{"compound": "Cl6MnPdRb2", "space_group": "P4/mmm", "method": "r2SCAN+U+rVV10", "V/N [Å^3/atom]": 25}